Computed values

Formula  System  Method  Remark  Result
W in place of one Si atom in the top plane of the Si/Ti-terminated Ti5Si3(0001) surface  -  r²SCAN+rVV10 on rescaled rev-vdW-DF2 geometries  the same calculation in rev-vdW-DF2 missed its lab check on pure metals; the slab may have a lower magnetic state  reaction energy ΔE for host + W(s) → W-substituted host + Si(s) 3.40 eV
one In atom replacing an Ni atom in the topmost plane of the spin-polarized, ferromagnetic Ni(100) surface  -  BEEF-vdW on rescaled rev-vdW-DF2 geometries  the same calculation in rev-vdW-DF2 missed its lab check on pure metals  substitution energy ΔE_sub (In source: InH3 gas minus 3/2 H2, Ni sink: bulk ferromagnetic Ni) -3.29 eV; ΔE_seg (this site minus the equivalent site at 5.2 Å depth) -1.56 eV
Ag_Si defect 4.6 Å beneath the Si/Ti-terminated (131) surface of C54 TiSi2  axes a < b < c  RPBE on rescaled rev-vdW-DF2 geometries  the same calculation in rev-vdW-DF2 missed its lab check on pure metals  reaction energy ΔE for host + Ag(s) → Ag-substituted host + Si(s) 2.27 eV
Al-terminated Al3Ti(110) with one Al atom in the surface plane replaced by H  H sits at the side of the vacancy, whose formation is included  rev-vdW-DF2  this method missed its lab check on pure metals  ΔE_sub for H replacing Al, gas-phase ½ H2 and solid Al references 0.85 eV; ΔE_seg (this site minus the equivalent site at 5.4 Å depth) -1.25 eV